DFT results

## ordered spinel Li2NiMn3O8
r2SCAN+U results
ΔEf: -1.97 eV per atom

## Na2Hg2IrO6 (C2/m)
r2SCAN meta-GGA results
separation of the two highest valence bands in the VBM spin channel: 0.00 eV